With DFT (r2SCAN), we obtain for O_i defect in amorphous In-Ga-Zn oxide, cation ratio In:Ga:Zn = 3:2:1 (at a site where it rests at charge 0 as a peroxide ion, with O bonded to Ga at 1.91 Å, In at 2.16 Å, and O bonded to Zn at 1.98 Å, Ga at 2.01 Å) (remark: a learned potential made the glass; not checked against measurements, and a related check on crystals missed; a single hole may be bound too weakly; one site in one model) an effective correlation energy U of -0.47 eV.

With DD-PBE0, we obtain for oxygen interstitial defect in a-In-Zn-O, In/Zn = 1/2 (at a site where it rests at charge 0 as a peroxide ion, with O bonded to In at 2.23 Å, In at 2.32 Å, and O bonded to In at 2.19 Å, In at 2.29 Å, In at 2.41 Å) (remark: a learned potential made the glass; not checked against measurements, and a related check on crystals missed; a single hole may be bound too weakly; one site in one model) an effective correlation energy U of -0.76 eV.